According to PBEsol ΔSCF on r2SCAN+rVV10 geometries, a surface Ta atom (bonded to 5 N, and to S of the adsorbate; 0.6 Å below the adsorbate-free surface's top heavy atom) beside reacted SF6 (split into F2S (on Ta) and 4 × F (on Ta)) on bare cubic TaN(100), distorted (coverage 0.65 per nm²) (remark: its lab check passed, but had no case like this; the thin slab distorts; the surface is metastable, as it has a lower form; the slab is probably too thin, so it may be 0.4 eV off; its calibration, in a metal, may not carry over; other products may be lower) has a Ta 4f7/2 BE (vs. E_F, one-point calibration to experiment) of 23.52 eV. According to RPBE ΔSCF on r2SCAN+rVV10 geometries, a surface Ta atom (bonded to 10 Ta, and to 2 C and 2 O of the adsorbate; level with the adsorbate-free surface's top heavy atom) beside the adsorbed product of the step Ru(dmbd)(CO)3 → Ru(dmbd)(CO)2* + CO* (dmbd = 2,3-dimethylbutadiene) on Ta(110) (clean surface) (coverage 0.81 per nm²) (remark: its lab check passed, but had no case like this; the product may have lower forms) has a Ta 4f7/2 BE (vs. E_F, one-point calibration to experiment) of 22.35 eV and a ΔBE(Ta 4f7/2) vs. the substrate peak of 0.78 eV. According to r2SCAN ΔSCF on r2SCAN+rVV10 geometries, a Ta atom (bonded to 5 Cl, and to O of the surface) of intact adsorbed TaCl5 on amorphous HfO2 with 6.7 OH per nm² (coverage 0.84 per nm²) (remark: its lab check passed, but had no case like this; one small patch, and a learned potential made the glass; its calibration, in a metal, may not carry over; a bond of the surface opens; less sure for a transition metal in a compound) has an E_B(Ta 4f7/2) (adsorbate-free surface E_vac = 0, calibrated to one experimental line) of 31.18 eV. According to PBEsol ΔSCF on r2SCAN+rVV10 geometries, a Ta atom (bonded to 5 F, and to Rh of the surface) of intact adsorbed TaF5 on bare Rh(111) (coverage 1.01 per nm²) (remark: its lab check passed, but had no case like this; its calibration, in a metal, may not carry over; less sure for a transition metal in a compound) has a Ta 4f7/2 BE (vs. E_F, one-point calibration to experiment) of 25.60 eV. At the r2SCAN ΔSCF on r2SCAN+rVV10 geometries level, a Ta atom (in Cl4Ta; bonded to 4 Cl, and to 4 W of the surface) of reacted TaCl5 (split into Cl4Ta (on W) and Cl (on W)) on W(110) (clean surface) (coverage 0.88 per nm²) (remark: its lab check passed, but had no case like this; its calibration, in a metal, may not carry over; other products may be lower; less sure for a transition metal in a compound) shows a Ta 4f7/2 BE (vs. E_F, one-point calibration to experiment) of 23.70 eV. According to HSE06 ΔSCF on r2SCAN+rVV10 geometries, a Ta atom (in C10H31N5Ta; bonded to 5 N, and to O of the surface) of reacted Ta(NMe2)5 (turned into C10H31N5Ta (with H from the slab, on O)) on non-crystalline Al2O3 carrying 7.2 OH per nm² of surface (coverage 0.45 per nm²) (remark: its lab check passed, but had no case like this; one small patch, and a learned potential made the glass; the surface is metastable, as it has a lower form; its calibration, in a metal, may not carry over; other products may be lower; less sure for a transition metal in a compound) has an E_B(Ta 4f7/2) (adsorbate-free surface E_vac = 0, calibrated to one experimental line) of 29.84 eV.